DFT results

Crystal	Space group	System	measured	Functional	Result
Co3 Pt1 Sc2	No. 194	point defect Co_Pt^0, 36-atom cell	-	HISS	mean density of states in a window of roughly ±0.4 eV centred on EF 0.350 states/eV per atom; spin polarization P close to the Fermi level -12.28 %; total spin magnetic moment of the cell 22.26 Bohr magnetons; largest on-site spin moment 1.861 Bohr magnetons
CaF2-type iron disilicide(110)	-	5.7 Å film	bulk FeSi2 (β, Cmce): band gap 0.86 eV (77 K, indirect, optical measurements)	DFT-LDA	calculated E_gap 0.00 eV